Simulation summary

rev-vdW-DF2//r2SCAN+rVV10 gives the etch step (*N)2(*NH)Si(NH2) + HF(g) + H2O(g) → (*N)2SiF(NH2)···*NH2 + H2O(g) (HF adding across the Si-N back bond (to *NH), with H2O as the proton's relay) on non-crystalline Si₃N₄ with surface concentrations [NH₂] = 4.3 nm⁻² and [NH] = 4.3 nm⁻² (Si with initial-state bonds to N at 1.71, 1.71, 1.81 and 1.85 Å, in a 1.16 nm² cell) (remark: not checked against measurements; one patch of a glass that a learned potential made; one site of one small amorphous model; the surface is metastable, as it has a lower form) a pre-reaction coadsorption energy of the two molecules (negative values indicate binding) of -1.68 eV.

PBEsol on r2SCAN geometries predicts that Sn migration by the vacancy mechanism in Ta2AlC (P63/mmc) (on Al's site, paired with a vacancy of Al) (remark: the same calculation in r2SCAN missed its lab check; diffusion in real samples may be far faster) has a Q with thermal equilibrium vacancies (relative to bulk Al) of 3.41 eV.